When La₄PdPS₂ (space group P2/m) is calculated with DFT-r2SCAN, the lattice constant a is 7.329 Å, the lattice constant b is 4.207 Å, the lattice constant c is 7.354 Å, the density is 5.856 g/cm³, the mean distance to the nearest neighbour is 2.975 Å and the β of the conventional cell is 108.7 °. We ran r2SCAN+SOC on the Y₂Al₃Si₂ (001) surface (space group C2/m) (6.4 Å thick film) and found that its density of states within about 0.2 eV of the Fermi level is 0.284 states/eV per atom. We ran r2SCAN+D4 on MgHgZn2S4 (space group Cm) and found that its hole mass (harmonic mean over directions) is 0.635 m_e. We ran PET-OMat-S (machine-learned potential) on a neutral missing P atom (V(P)) in InAl₂NP₂ (space group Imm2) (pure-element reservoirs, 30-atom supercell) and found that its formation energy is 3.06 eV. When the (10-10) surface of Pb2Sn2SeTe3 (space group R-3m) (3.8 Å film) is calculated with DFT-HSE06 (remark: doubtful: the gap is so narrow that the bands may be crossed or inverted), the theoretical band gap is 0.11 eV. When the (11-20) surface of Ti4AuC2Sb (space group P-6m2) (6.2 Å film) is calculated with DFT-PBEsol, the work function is 3.76 eV. When Ru₃Co₄Rh (space group Pmm2) is calculated with MACE-MPA-0 (machine-learned potential), the shear modulus (Hill average) is 119.0 GPa, the Young's modulus (Hill average) is 305.6 GPa, the highest zone-centre vibration of the computed cell is 227.6 cm⁻¹, the energy of mixing from Ru3Rh5 and Ru3Co5 in the Pmm2 structure is 3.676 meV/atom, the Poisson's ratio (Hill average) is 0.285 and the longitudinal speed of sound in a polycrystal is 6.093 km/s. We ran DFT-PBEsol on the (010) surface of Sn3Si6C (space group Imm2) (3.9 Å film) and found that its electron affinity is 4.71 eV. We ran DFT-PBEsol on the Ni₈Cu₃ (100) surface (space group C2/m) (3.8 Å thick film) and found that its surface energy is 2.61 J/m2. When a 2D form of BiSb₃Se₄Te₂ (space group Cm) (3 monolayers) is calculated with r2SCAN+D3(BJ) (remark: doubtful), the ionization energy is 5.41 eV. When the (110) surface of Sr4ZnIn (space group P4/mmm) (5.6 Å film) is calculated with DFT-HSE06, the density of states within about 0.2 eV of the Fermi level is 0.745 states/eV per atom. We ran DFT-r2SCAN on CaIr2B2 (space group Fddd) and found that its formation energy is -0.78 eV/atom. We ran DFT-r2SCAN on a Cr-for-Ag substitution (Cr(Ag)) in 2H-AgAlO₂ (substituted fraction x = 1/8) and found that its net spin moment of the cell is 5 μB. We ran r2SCANh on a neutral Sr interstitial in SrNiTeO6 (space group P312) (27-atom cell) and found that its theoretical gap between filled and empty levels is 0.793 eV, its net spin moment of the cell is 2 μB and its largest spin moment on one atom is 0.897 μB. When Y₂IrSi₂ (space group C2/m) is calculated with DFT-r2SCAN, the lattice constant a is 10.61 Å, the lattice constant b is 4.206 Å, the lattice constant c is 10.04 Å, the density is 7.221 g/cm³, the mean distance to the nearest neighbour is 2.631 Å and the β of the conventional cell is 119.0 °. When a neutral Zn-on-Au antisite (Zn(Au)) in RuAuZn₂ (space group P4/mmm) (32 atoms per supercell) is calculated with optB88-vdW, the density of states within about 0.4 eV of the Fermi level is 0.399 states/eV per atom.